First-principles data

Crystal  Symmetry  Functional  Density of states within about 0.2 eV of the Fermi level [states/eV per atom]
HfPtGe2  #31  r²SCAN  0.354